DFT results

[DFT (r2SCAN)] YPt2Al2 (space group P4/nmm): bare plasma frequency ω_pl = 4.05 eV, √⟨v_F²⟩ = 4.29 ×10⁵ m/s, resistivity–mean free path product (ρλ) = 14.7 ×10⁻¹⁶ Ω m², lowest plasma frequency ω_p = 2.60 eV, max. plasma freq. = 4.61 eV, ρ × λ (best axis) = 11.4 ×10⁻¹⁶ Ω m²
[r2SCAN+rVV10] PtSe (space group R-3m): bare plasma frequency ω_pl = 5.81 eV, √⟨v_F²⟩ = 7.06 ×10⁵ m/s, resistivity–mean free path product (ρλ) = 10.7 ×10⁻¹⁶ Ω m², lowest plasma frequency ω_p = 4.61 eV, max. plasma freq. = 6.32 eV, ρ × λ (best axis) = 9.16 ×10⁻¹⁶ Ω m²
[DFT (r2SCAN)] Sr2Mg15Ag2 (space group R-3m): bare plasma frequency ω_pl = 4.14 eV, √⟨v_F²⟩ = 5.86 ×10⁵ m/s, resistivity–mean free path product (ρλ) = 18.3 ×10⁻¹⁶ Ω m², lowest plasma frequency ω_p = 3.73 eV, max. plasma freq. = 4.86 eV, ρ × λ (best axis) = 14.1 ×10⁻¹⁶ Ω m²
[DFT (r2SCAN)] Zn6Ru2Ge (space group C2/m): bare plasma frequency ω_pl = 4.33 eV, √⟨v_F²⟩ = 5.02 ×10⁵ m/s, resistivity–mean free path product (ρλ) = 14.7 ×10⁻¹⁶ Ω m², lowest plasma frequency ω_p = 2.71 eV, max. plasma freq. = 5.90 eV, ρ × λ (best axis) = 8.61 ×10⁻¹⁶ Ω m²
[DFT (r2SCAN)] Pt6LaGe3Si (space group P-6m2): bare plasma frequency ω_pl = 2.74 eV, √⟨v_F²⟩ = 4.54 ×10⁵ m/s, resistivity–mean free path product (ρλ) = 34.2 ×10⁻¹⁶ Ω m², lowest plasma frequency ω_p = 2.43 eV, max. plasma freq. = 3.28 eV, ρ × λ (best axis) = 21.0 ×10⁻¹⁶ Ω m²
[DFT (r2SCAN)] GaFeIr2 (space group P4/mmm): bare plasma frequency ω_pl = 4.99 eV, √⟨v_F²⟩ = 6.99 ×10⁵ m/s, resistivity–mean free path product (ρλ) = 15.6 ×10⁻¹⁶ Ω m², lowest plasma frequency ω_p = 4.08 eV, max. plasma freq. = 5.39 eV, ρ × λ (best axis) = 12.9 ×10⁻¹⁶ Ω m²
[DFT (r2SCAN)] Zn2Ni5V (space group I4/mmm): bare plasma frequency ω_pl = 2.90 eV, √⟨v_F²⟩ = 2.81 ×10⁵ m/s, resistivity–mean free path product (ρλ) = 18.1 ×10⁻¹⁶ Ω m², lowest plasma frequency ω_p = 2.69 eV, max. plasma freq. = 3.00 eV, ρ × λ (best axis) = 16.2 ×10⁻¹⁶ Ω m²
[DFT (r2SCAN)] PtRh4Ca2B4 (space group Fmmm): bare plasma frequency ω_pl = 2.48 eV, √⟨v_F²⟩ = 5.80 ×10⁵ m/s, resistivity–mean free path product (ρλ) = 48.5 ×10⁻¹⁶ Ω m², lowest plasma frequency ω_p = 2.04 eV, max. plasma freq. = 2.71 eV, ρ × λ (best axis) = 39.1 ×10⁻¹⁶ Ω m²
[DFT (r2SCAN)] GaZn3 (space group P21/m): bare plasma frequency ω_pl = 8.93 eV, √⟨v_F²⟩ = 14.2 ×10⁵ m/s, resistivity–mean free path product (ρλ) = 9.37 ×10⁻¹⁶ Ω m², lowest plasma frequency ω_p = 6.38 eV, max. plasma freq. = 9.99 eV, ρ × λ (best axis) = 7.65 ×10⁻¹⁶ Ω m²
[DFT (r2SCAN)] YPt7Sn2P2 (space group I4/mmm): bare plasma frequency ω_pl = 4.07 eV, √⟨v_F²⟩ = 6.48 ×10⁵ m/s, resistivity–mean free path product (ρλ) = 20.9 ×10⁻¹⁶ Ω m², lowest plasma frequency ω_p = 3.53 eV, max. plasma freq. = 4.31 eV, ρ × λ (best axis) = 18.3 ×10⁻¹⁶ Ω m²
[DFT (r2SCAN)] PdY2Ge2 (space group C2/m): bare plasma frequency ω_pl = 2.65 eV, √⟨v_F²⟩ = 3.72 ×10⁵ m/s, resistivity–mean free path product (ρλ) = 28.9 ×10⁻¹⁶ Ω m², lowest plasma frequency ω_p = 2.16 eV, max. plasma freq. = 2.89 eV, ρ × λ (best axis) = 24.0 ×10⁻¹⁶ Ω m²
[DFT (r2SCAN)] In3Au2PtY2Gd (space group Amm2): bare plasma frequency ω_pl = 3.10 eV, √⟨v_F²⟩ = 4.31 ×10⁵ m/s, resistivity–mean free path product (ρλ) = 23.9 ×10⁻¹⁶ Ω m², lowest plasma frequency ω_p = 2.39 eV, max. plasma freq. = 4.18 eV, ρ × λ (best axis) = 13.4 ×10⁻¹⁶ Ω m²
[DFT (r2SCAN)] ZnCoSr (space group Imma): bare plasma frequency ω_pl = 3.65 eV, √⟨v_F²⟩ = 5.22 ×10⁵ m/s, resistivity–mean free path product (ρλ) = 20.7 ×10⁻¹⁶ Ω m², lowest plasma frequency ω_p = 2.89 eV, max. plasma freq. = 4.14 eV, ρ × λ (best axis) = 16.7 ×10⁻¹⁶ Ω m²
[DFT (r2SCAN)] HfZrPd2 (space group Pmc21): bare plasma frequency ω_pl = 2.91 eV, √⟨v_F²⟩ = 2.90 ×10⁵ m/s, resistivity–mean free path product (ρλ) = 18.2 ×10⁻¹⁶ Ω m², lowest plasma frequency ω_p = 2.81 eV, max. plasma freq. = 3.08 eV, ρ × λ (best axis) = 16.4 ×10⁻¹⁶ Ω m²
[DFT (r2SCAN)] Ga2InSr6 (space group Immm): bare plasma frequency ω_pl = 2.03 eV, √⟨v_F²⟩ = 2.98 ×10⁵ m/s, resistivity–mean free path product (ρλ) = 43.0 ×10⁻¹⁶ Ω m², lowest plasma frequency ω_p = 1.50 eV, max. plasma freq. = 2.68 eV, ρ × λ (best axis) = 34.4 ×10⁻¹⁶ Ω m²
[DFT (r2SCAN)] NiFeScP2 (space group I-4m2): bare plasma frequency ω_pl = 4.08 eV, √⟨v_F²⟩ = 4.76 ×10⁵ m/s, resistivity–mean free path product (ρλ) = 15.0 ×10⁻¹⁶ Ω m², lowest plasma frequency ω_p = 3.70 eV, max. plasma freq. = 4.75 eV, ρ × λ (best axis) = 11.6 ×10⁻¹⁶ Ω m²